Simulation summary

formula & space group & method & result & experiment \\
\hline
InTi3N & Cmcm, no. 63 & DFT (r2SCAN) & bulk modulus 141 GPa & - \\
CoGeTe & Pbca & hybrid DFT (HSE06) & computed direct band gap 0.87 eV & band gap = 0.6 eV (orthorhombic, approximate) \\
rocksalt ScSe & Fm-3m, no. 225 & DFT (r2SCAN) & net magnetization 0.00 μB/atom & - \\
TiNiPd2 & Cmcm & DFT (r2SCAN) & crystal density 9.69 g/cm3; E_hull (compound itself excluded from the hull) 37 meV/atom; crystal binding energy relative to isolated atoms 4.94 eV per atom; electronic DOS g(E_F) 0.24 per eV per atom & - \\